With r2SCAN+U, we obtain for KCoFe(PO4)2 in P21/c a ΔHf of -2.3 eV atom⁻¹.
Calculations on Ce2Sc2Si2C in I4/mmm with r2SCAN meta-GGA yield a ΔHf of -0.8 eV atom⁻¹.
Calculations on the Y-Cu-Zn-Ga compound Y2CuZn3Ga4 in P-4m2 with r2SCAN meta-GGA yield a ΔHf of -0.5 eV atom⁻¹.
With r2SCAN meta-GGA, we obtain for the Ba-Ce-Au-Sn compound BaCeAu2Sn2 in P-3m1 a ΔHf of -0.8 eV atom⁻¹.
With r2SCAN meta-GGA, we obtain for the Zr-Fe-Ir-Al compound ZrFeIrAl in F-43m a ΔHf of -0.6 eV atom⁻¹.
With r2SCAN meta-GGA, we obtain for the Sc-Rh-Ir compound Sc5RhIr4 in P4/mmm a ΔHf of -1.1 eV atom⁻¹.
With r2SCAN meta-GGA, we obtain for Na4Ca2SiP4 in Cc a ΔHf of -0.8 eV atom⁻¹.
Calculations on YCmZr2O7 in Imma with r2SCAN meta-GGA yield a ΔHf of -3.7 eV atom⁻¹.
With r2SCAN meta-GGA, we obtain for calcium plutonium hafnium nitride (Ca3PuHf2N6) in C2/m a ΔHf of -1.7 eV atom⁻¹.
With r2SCAN meta-GGA, we obtain for manganese tin sulfide (MnSn2S4) in Cmmm a ΔHf of -0.5 eV atom⁻¹.
With r2SCAN meta-GGA, we obtain for lanthanum rhodium phosphide (La6Rh3P) in P2_1/m a ΔHf of -0.8 eV atom⁻¹.
With r2SCAN+rVV10, we obtain for palladium rhodium selenide (Pd3RhSe8) in R-3m a ΔHf of -0.3 eV atom⁻¹.
Calculations on thallium yttrium copper selenide (TlY2CuSe4) in Cmcm with r2SCAN+rVV10 yield a ΔHf of -1.5 eV atom⁻¹.
With r2SCAN meta-GGA, we obtain for lithium magnesium silicide (Li12Mg3Si4) in I-43d a ΔHf of -0.2 eV atom⁻¹.
Calculations on the Mg-In-Sn compound MgIn3Sn3 in R-3 with r2SCAN meta-GGA yield a ΔHf of 0.1 eV atom⁻¹.
Calculations on ErCuAl in P-62m with r2SCAN meta-GGA yield a ΔHf of -0.5 eV atom⁻¹.
With r2SCAN+rVV10, we obtain for potassium barium cadmium bromide (K2BaCdBr6) in R3 a ΔHf of -1.8 eV atom⁻¹.
With r2SCAN meta-GGA, we obtain for the Ba-Mg-Zn compound BaMg2Zn2 in I4/mmm a ΔHf of -0.1 eV atom⁻¹.
Calculations on YbSbO3 in R-3 with r2SCAN meta-GGA yield a ΔHf of -2.3 eV atom⁻¹.
With r2SCAN meta-GGA, we obtain for Tb2O2Te in I4/mmm a ΔHf of -3.3 eV atom⁻¹.
With r2SCAN+rVV10, we obtain for KSrInCl6 in P-31c a ΔHf of -2.1 eV atom⁻¹.
Calculations on In2ZrCl5F in I4mm with r2SCAN+rVV10 yield a ΔHf of -1.9 eV atom⁻¹.
With r2SCAN+U, we obtain for Cs2NpI4Cl2 in C2/m a ΔHf of -1.7 eV atom⁻¹.
Calculations on AgSCl in Cm with r2SCAN+rVV10 yield a ΔHf of -0.4 eV atom⁻¹.
With r2SCAN meta-GGA, we obtain for Ni3Pt3Al2 in Pmmm a ΔHf of -0.6 eV atom⁻¹.
With r2SCAN meta-GGA, we obtain for the Mg-Zr-Ti compound Mg2Zr4Ti in Cmmm a ΔHf of 0.1 eV atom⁻¹.
Calculations on C14H15NO2 in Aea2 with r2SCAN+rVV10 yield a ΔHf of -0.1 eV atom⁻¹.
Calculations on SrCd2Sb2 in P-3m1 with r2SCAN+rVV10 yield a ΔHf of -0.6 eV atom⁻¹.
With r2SCAN meta-GGA, we obtain for titanium iron silicide (Ti2Fe3Si4) in Cmce a ΔHf of -0.5 eV atom⁻¹.
With r2SCAN meta-GGA, we obtain for gamma-CuBr in F-43m a ΔHf of -0.3 eV atom⁻¹. Experiment gives CuBr (F-43m) a formation enthalpy of -25 kcal/mol, or -0.542 eV/atom (298 K).
Calculations on ScMgGa2 in Cmcm with r2SCAN meta-GGA yield a ΔHf of -0.4 eV atom⁻¹.
With r2SCAN+rVV10, we obtain for BaCaCdSb2 in Cmc21 a ΔHf of -1.1 eV atom⁻¹.